Computed values

AlPtLi2 (#216), (110) facet, 10.6 Å thick film | PBEsol | DOS near E_F (about ±0.2 eV) 0.353 states/eV per atom
Na2KSb (#225) | r2SCAN | volume per atom 28.7 A^3/atom
Nb3CN2 (#189), (10-10) facet, 13.3 Å thick film | N12 (remark: doubtful: it includes the strain energy of another functional's geometry) | surface energy 2.79 J/m²
Ta5W4Zn, (101) film, about 13 Å thick ({510} on the underlying cubic axes) | r2SCAN | WF 3.95 eV